{"formula": "LaScOSe2", "sg": "P4/nmm, tetragonal", "xc": "DFT-r2SCAN", "volume [Å³/atom]": 22.4}
{"formula": "TlVF8", "sg": "Amm2, orthorhombic", "xc": "DFT-HSE06", "volume [Å³/atom]": 13.7}